Simulation summary

At the derived from VASP (r2SCAN) and from the RPA on formation and cohesion (on r2SCAN's orbitals) level, Cu2AtI in I-42d shows an excess of the RPA's formation energy over the functional's of -0.14 eV per atom.

According to derived from our DFT code (r2SCAN) and from the RPA on formation and cohesion (on r2SCAN's orbitals), half-Heusler TiIrAs has an excess of the RPA's formation energy over the functional's of 0.12 eV per atom.

According to derived from ABINIT (r2SCAN) and from the RPA on formation and cohesion (on r2SCAN's orbitals), rhombohedral La₂SbSe in R3̄m has an excess of the RPA's formation energy over the functional's of 0.14 eV per atom.